Calculated properties

CuInSiS4 in I-4, N on S's site by r2SCAN with HSE06 band edges → 300 K emission peak width (FWHM) for capture of a CBM electron by the 0 charge state 0.32 eV
Lu3O6Sc in R-3, No. 148, vacancy on the O sublattice, site 18f at 0.03 0.21 0.4 by r2SCAN with HSE06 band edges → 300 K emission peak width (FWHM) for capture of a CBM electron by the +2 charge state 0.60 eV
quartz-type GeO2, F-on-O substitution by r2SCAN with HSE06 band edges → full width at half maximum of the emission band at 300 K for hole capture at charge -1 0.83 eV
beta-Al2Ca3N4, vacancy on the N sublattice, site 8f at 0.16 0.07 0.58 by r2SCAN with HSE06 band edges (remark: further charges may be stable) → 300 K emission peak width (FWHM) for capture of a CBM electron by the +2 charge state 0.55 eV
beta-O3W in Pbcn, No. 60, Sb-on-W substitution by r2SCAN with HSE06 band edges → 300 K emission peak width (FWHM) for capture of a CBM electron by the 0 charge state 0.68 eV
MoSe16W7 in P-6m2, No. 187, vacancy on the Mo sublattice by r2SCAN+rVV10 with HSE06 band edges → 300 K emission peak width (FWHM) for capture of a CBM electron by the 0 charge state 0.18 eV
Ruddlesden–Popper Ba3O7Sn2, vacancy on the Ba sublattice, site 4e at 0 0 0.19 by r2SCAN with HSE06 band edges (remark: further charges may be stable) → 300 K emission peak width (FWHM) for capture of a CBM electron by the -1 charge state 0.57 eV
forsterite (Mg2O4Si) in Pnma, No. 62, F-on-O substitution, site 8d at 0.16 0.53 0.28 by r2SCAN with HSE06 band edges → full width at half maximum of the emission band at 300 K for hole capture at charge -1 0.90 eV
Cl2O2U in Pnma, No. 62, U self-interstitial by r2SCAN with HSE06 band edges (remark: further charges may be stable) → full width at half maximum of the emission band at 300 K for hole capture at charge +1 0.43 eV
AsBe2Ge2P3 in C2, No. 5, vacancy on the As sublattice by r2SCAN with HSE06 band edges → full width at half maximum of the emission band at 300 K for hole capture at charge -1 0.25 eV
CdSc2Se4 in Fd-3m, No. 227, antisite Se on the Cd sublattice by r2SCAN+rVV10 with HSE06 band edges (remark: further charges may be stable) → 300 K emission peak width (FWHM) for capture of a CBM electron by the +1 charge state 0.35 eV
Mg3BN3 in P63/mmc, N vacancy, site 2c at 1/3 2/3 0.25 by r2SCAN with HSE06 band edges (remark: further charges may be stable) → 300 K emission peak width (FWHM) for capture of a CBM electron by the +2 charge state 0.57 eV
CaO2 in C2/c, No. 15, F-on-O substitution by r2SCAN with HSE06 band edges → 300 K emission peak width (FWHM) for capture of a CBM electron by the 0 charge state 0.70 eV
GaSe in C2/m, No. 12, vacancy on the Se sublattice, site 4i at 0.34 0 0.94 by r2SCAN+rVV10 with HSE06 band edges (remark: further charges may be stable) → full width at half maximum of the emission band at 300 K for hole capture at charge -1 0.35 eV
Ge8SSe7 in P-1, No. 2, F-on-Se substitution, site 2i at 0.03 0.52 0.15 by r2SCAN+rVV10 with HSE06 band edges → 300 K emission peak width (FWHM) for capture of a CBM electron by the 0 charge state 0.23 eV
F3OV in P2_1/c, No. 14, antisite O on the F sublattice, site 4e at 0.15 0.64 0.05 by r2SCAN+rVV10 with HSE06 band edges → full width at half maximum of the emission band at 300 K for hole capture at charge -1 0.63 eV
m-HfO2, Ti in an interstitial position by DD-RSH-CAM → full width at half maximum of the emission band at 300 K for hole capture at charge +2 0.65 eV
olivine-type Mg2SiS4 in Pnma, Al on Si's site by r2SCAN with HSE06 band edges (remark: further charges may be stable) → 300 K emission peak width (FWHM) for capture of a CBM electron by the 0 charge state 0.49 eV
scheelite-type BaMoO4 in I41/a, Ta on Mo's site by r2SCAN with HSE06 band edges (remark: further charges may be stable) → 300 K emission peak width (FWHM) for capture of a CBM electron by the 0 charge state 0.62 eV
cristobalite-type BAsO4 in I-4, Si on As's site by r2SCAN with HSE06 band edges (remark: further charges may be stable) → 300 K emission peak width (FWHM) for capture of a CBM electron by the 0 charge state 0.92 eV
InAl3As4 in P-43m, V on In's site by r2SCAN with HSE06 band edges → full width at half maximum of the emission band at 300 K for hole capture at charge -1 0.22 eV
alpha-Al2O3 in R-3c, interstitial Ru by HSE06 hybrid DFT (remark: further charges may be stable) → full width at half maximum of the emission band at 300 K for hole capture at charge +1 0.92 eV
Cu2CdGeTe4 in I-42m, Sb on Ge's site by r2SCAN+rVV10 with HSE06 band edges → full width at half maximum of the emission band at 300 K for hole capture at charge 0 0.18 eV
wolframite-type O4ScTa, N-on-O substitution, site 4g at 0.28 0.39 0.06 by HSE06 hybrid DFT → 300 K emission peak width (FWHM) for capture of a CBM electron by the 0 charge state 0.71 eV